Simulation summary

crystal; space group; case; functional; result; experimental value
Zn2TiO4 (zinc orthotitanate); C2/m, #12; -; PBEsol+U; computed Eg 2.78 eV; Zn2TiO4 (cubic inverse spinel, Fd-3m): optical gap 3.44 eV (direct Tauc plot, phase assigned within multiphase powder, diffuse reflectance Tauc plot)
full-Heusler MnRh2Ti; -; keeping the MnRh2Ga lattice; r²SCAN; "density of states N(E) averaged over approximately EF ± 0.2 eV 0.300 states/eV per atom; spin polarization near EF 9.42 %; largest on-site spin moment 3.998 Bohr magnetons"; -